DFT results

- Sc3P2Te (P-3m1, trigonal), spin-orbit: if heavy: the Boltzmann equation for a metal (on r²SCAN's electron-phonon coupling, with PBEsol's spin-orbit correction) phonon contribution to the electrical resistivity at room temperature 17.78 μΩ·cm, lowest principal value of ρe-ph at room temperature from r2SCAN with any correction for spin-orbit interaction 12.88 μΩ·cm, r2SCAN electrical resistivity anisotropy ratio (max/min, including any SOC correction) 5.78, electronic mean free path ℓ at room temperature from r²SCAN, with any spin–orbit coupling correction included 15.1 nm, τ_Drude (300 K, r2SCAN, SOC-corrected where applicable) 25.5 fs, electrical resistivity of a square nanowire 8 nm wide at room temperature (r2SCAN, with any SOC correction) 32.3 μΩ·cm
- Sc2SiS (I41/amd), spin-orbit: if heavy: phonons alone in r²SCAN, at 300 K phonon contribution to the electrical resistivity at room temperature 23.29 μΩ·cm, electronic mean free path ℓ at room temperature from r²SCAN, with any spin–orbit coupling correction included 18.3 nm
- Mg2NiCu3 (R-3m, rhombohedral), spin-orbit: if heavy: phonons alone in r²SCAN, at 300 K phonon contribution to the electrical resistivity at room temperature 7.01 μΩ·cm, electronic mean free path ℓ at room temperature from r²SCAN, with any spin–orbit coupling correction included 18.8 nm
- Nb5TcNi2B6 (Amm2, orthorhombic), spin-orbit: if heavy: phonons alone in r²SCAN, at 300 K phonon contribution to the electrical resistivity at room temperature 32.49 μΩ·cm, electronic mean free path ℓ at room temperature from r²SCAN, with any spin–orbit coupling correction included 5.9 nm
- Sc3Pd7Au2 (Cmmm, orthorhombic), spin-orbit: if heavy: the Boltzmann equation for a metal (on r²SCAN's electron-phonon coupling, with PBEsol's spin-orbit correction) phonon contribution to the electrical resistivity at room temperature 6.15 μΩ·cm, lowest principal value of ρe-ph at room temperature from r2SCAN with any correction for spin-orbit interaction 5.97 μΩ·cm, r2SCAN electrical resistivity anisotropy ratio (max/min, including any SOC correction) 1.08, electronic mean free path ℓ at room temperature from r²SCAN, with any spin–orbit coupling correction included 50.4 nm, τ_Drude (300 K, r2SCAN, SOC-corrected where applicable) 61.8 fs, electrical resistivity of a square nanowire 8 nm wide at room temperature (r2SCAN, with any SOC correction) 19.7 μΩ·cm